First-principles data

* zinc telluride, bromine hopping between interstitial positions, 1+ charge state: hybrid DFT (HSE06) (remark: The final single points moved r2SCAN's barrier by -0.15 eV, so it depends on the k-points, or on which electronic state a run finds) migration barrier (in all three dimensions) 0.55 eV
* gallium(III) nitride, V_N-mediated F_N diffusion, 3+ charge state: hybrid DFT (HSE06) (remark: The guest and the vacancy have formal charges of one sign, so they may repel, and be kept together only by the definition; this method missed its lab check) migration barrier (within the (0 0 1) plane) 3.42 eV
* magnesia, cobalt hopping between interstitial positions, neutral charge state, unpaired electrons: 1: hybrid DFT (HSE06) migration barrier (in all three dimensions) 0.14 eV
* hafnia, bromine hopping between interstitial positions, polar orthorhombic, 1- charge state: DFT (r2SCAN) (remark: In r2SCAN a form with the displaced host atom further from the guest, or the host further rearranged, lies up to 0.3 eV below the lowest compact form; this method missed its lab check) migration barrier (along [0 0 1]) 1.09 eV
* zinc sulphide, nickel hopping between interstitial positions, zinc-blende, neutral charge state: RPA+ on HSE06's orbitals (remark: this method missed its lab check) migration barrier (in all three dimensions) 0.73 eV
* TiO2 (space group P42/mnm), Ar migration by the interstitial mechanism, rutile, charge 0: hybrid DFT (HSE06) (remark: In r2SCAN a form with the displaced host atom further from the guest, or the host further rearranged, lies up to 0.3 eV below the lowest compact form) migration barrier (along [0 0 1]) 1.00 eV
* chalcopyrite silver gallium telluride, vacancy-mediated silver self-diffusion, ion charge: 1, path: the easiest: HSE06 on a learned potential's paths migration barrier 0.59 eV
* orthorhombic CoTa8Se8 (space group Pnma), selenium hopping between interstitial positions, path: the easiest: r²SCAN on a learned potential's paths migration barrier 0.45 eV
* SiC, Zn migration by the interstitial mechanism, 3C, charge +2: DFT (r2SCAN) (remark: this method missed its lab check) migration barrier (in all three dimensions) 1.85 eV
* aluminum oxide, chlorine hopping between interstitial positions, θ-phase, 1+ charge state: hybrid DFT (HSE06) (remark: this method missed its lab check) migration barrier (along [0 1 0]) 0.19 eV
* zinc(II) selenide, fluorine hopping between interstitial positions, 1- charge state: RPA+ on r²SCAN's orbitals (remark: this method missed its lab check) migration barrier (in all three dimensions) 1.29 eV
* cubic yttrium aluminum garnet (space group Ia-3d), tungsten hopping between interstitial positions, garnet, 2+ charge state, unpaired electrons: 2: hybrid DFT (HSE06) migration barrier (in all three dimensions) 1.20 eV
* cubic boron nitride (space group F-43m), palladium hopping between interstitial positions, zinc-blende, neutral charge state: hybrid DFT (HSE06) migration barrier (in all three dimensions) 2.32 eV
* hexagonal titanium (space group P63/mmc), helium hopping between interstitial positions, hcp: DFT (r2SCAN) migration barrier (in all three dimensions) 0.35 eV
* Cu (space group Fm-3m), B migration by the interstitial mechanism, fcc: DFT (r2SCAN) migration barrier (in all three dimensions) 0.93 eV
* ordered Si0.5Ge0.5, lithium hopping between interstitial positions, ordered zinc-blende, 1+ charge state: RPA+ on r²SCAN's orbitals migration barrier (in all three dimensions) 0.57 eV
* gallium antimonide, nitrogen hopping between interstitial positions, 1- charge state: hybrid DFT (HSE06) (remark: r2SCAN's barrier changed by -0.35 eV from the smaller supercell to the larger, so it may not be converged in the cell's size; The final single points moved r2SCAN's barrier by +0.31 eV, so it depends on the k-points, or on which electronic state a run finds) migration barrier (in all three dimensions) 1.27 eV
* monoclinic gallium(III) oxide (space group C2/m), boron hopping between interstitial positions, β-phase, 3+ charge state: hybrid DFT (HSE06) migration barrier (along [0 1 0]) 1.14 eV
* indium(III) phosphide, aluminum hopping between interstitial positions, 1+ charge state: RPA+ on HSE06's orbitals (remark: The program warned of gap_may_close) migration barrier (in all three dimensions) 0.69 eV
* GaP, Ag migration by the interstitial mechanism, zinc-blende, charge +1: RPA+ on r²SCAN's orbitals migration barrier (in all three dimensions) 0.37 eV
* calcium fluoride, copper hopping between interstitial positions, fluorite-type, 2+ charge state, unpaired electrons: 1: RPA+ on HSE06's orbitals (remark: r2SCAN's value in the smaller cell, where this and the later corrections are taken, differs from the larger cell's by 0.23 eV; this method missed its lab check) migration barrier (in all three dimensions) 2.16 eV
* indium(III) oxide, V_In-mediated Zn_In diffusion, bixbyite, 4- charge state: RPA+ on HSE06's orbitals (remark: The guest and the vacancy have formal charges of one sign, so they may repel, and be kept together only by the definition; this method missed its lab check) migration barrier (in all three dimensions) 2.03 eV
* Chevrel-phase Mo3Se4, vacancy-mediated selenium self-diffusion, path: the easiest: r²SCAN on a learned potential's paths migration barrier 1.48 eV
* tetragonal STO (space group I4/mcm), helium hopping between interstitial positions, tetragonal, neutral charge state: hybrid DFT (HSE06) migration barrier (in all three dimensions) 0.81 eV